DFT results

compound; case; functional; remark; isotropic hyperfine constant a_iso of ¹³⁹La [MHz]; axial component T of the ¹³⁹La A-tensor (A∥ = a_iso + 2T) [MHz]
A-lanthanum(III) oxide; Si atom occupying a La lattice site adjacent to a N atom occupying an O lattice site, charge +1, spin 1/2, on the O site with 6 La at a mean 2.73 Å, about Cs symmetry, nucleus: La with 6 O at 2.39 to 2.73 Å and 1 N at 2.41 Å, 2.41 Å from the atom with the most spin; DD-PBE0 on HSE06 geometries; "this charge is never the stable one; the isotropic part lacks core polarization"; 278; 64.0